DFT results

r2SCAN with HSE06 band edges gives the Oᵢ defect in O₃SnSr in Cmcm (remark: further charges may be stable) a charge-state transition level (1+/0) referenced to the VBM of 1.26 eV, a charge-state transition level (1+/0) under the CBM of 2.87 eV, a charge-state transition level (0/2-) referenced to the VBM of 3.81 eV and a charge-state transition level (0/2-) under the CBM of 0.32 eV.